Computed values

Within r2SCAN+U, the (100) Mn2Ca3O7 surface (Cmc21) (top layer O, then Ca) is found to have a γ_surf of 0.85 J m-2. Within r2SCAN, the (100) pyrite-type ruthenium dioxide surface (top layer O, then Ru) is found to have a γ_surf of 1.75 J m-2. Within r2SCAN, the (10-1) PdNiSi2 surface (P21/m) (top layer Si, then Si and NiPd) is found to have a γ_surf of 1.66 J m-2. Within r2SCAN, the (10-14) SnZnSm surface (P63/mmc) (top layer Zn, then Sn, Sn, Zn and 4 Sm) is found to have a γ_surf of 1.04 J m-2. Within r2SCAN, the (210) surface of Ru2P (Pnma) (ending in RuP over Ru) is found to have a γ_surf of 1.85 J m-2. the (010) V2ScO6 surface (Cm) (top layer V2ScO6, then V2ScO6) was studied in r2SCAN+U, where its γ_surf equals 0.86 J m-2. Within r2SCAN+rVV10, the (100) Fe4Ba5S11 surface (Pmn21) (top layer S, then Ba and BaS) is found to have a γ_surf of 0.61 J m-2. Within r2SCAN, the (103) Pt2ErSi2 surface (I4/mmm) (top layer Pt, then Si) is found to have a γ_surf of 1.22 J m-2. Within r2SCAN, the (131) ZnMg5O6 surface (C2/m) (top layer ZnMg5O6, then ZnMg5O6) is found to have a γ_surf of 1.05 J m-2. Within r2SCAN, the (010) Ca5P8 surface (C2/m) (top layer Ca, then Ca and 2 P) is found to have a γ_surf of 0.73 J m-2. Within r2SCAN+rVV10, the (001) PdBa2S3 surface (Immm) (top layer S, then Ba) is found to have a γ_surf of 0.42 J m-2. Within r2SCAN, the (010) layered perovskite strontium pyroniobate surface (Cmc21) (top layer O, then Sr, O and Nb) is found to have a γ_surf of 0.46 J m-2. Within r2SCAN, the (101) Ru2CeSi2 surface (I4/mmm) (top layer half a layer of Ce, then Ru) is found to have a γ_surf of 2.26 J m-2. Within r2SCAN+U, the (10-1) surface of FeP3O11 (C2/c) (ending in O over O) is found to have a γ_surf of 0.41 J m-2. Within r2SCAN, the (10-10) Zn2Pt2LaBa surface (P-3m1) (top layer PtZn, then BaLa) is found to have a γ_surf of 0.95 J m-2. the (100) MoNdBa2O6 surface (P-1) (top layer half a layer of Nd, then O) was studied in r2SCAN+U (remark: The ionisation energy lies outside the usual range, so it may be wrong), where its γ_surf equals 1.20 J m-2.